How well do first-principles methods describe Mg3TeO6 (R-3)?

Density. Experiment gives 4.47 g/cm³ (rhombohedral Mg3TeO6 type, X-ray density) and 4.45 g/cm³ (single crystal, X-ray density, X-ray diffraction). Calculations give 4.61 g/cm³ with HSE06+D3, 4.5 g/cm³ with r2SCAN+rVV10, 4.51 g/cm³ with r2SCANh, 4.442 g/cm³ with DFT (PBEsol), 4.47 g/cm³ with r2SCAN meta-GGA, 4.48 g/cm³ with HSE06 hybrid DFT and 4.3 g/cm³ with DFT (PBE).

Debye temperature. Experiment gives 320 K. Calculations give 617 K with r2SCAN meta-GGA.

Lattice constant c. Experiment gives 10.316 Å (rhombohedral Mg3TeO6 type, X-ray diffraction). Calculations give 10.36 Å with DFT (PBEsol).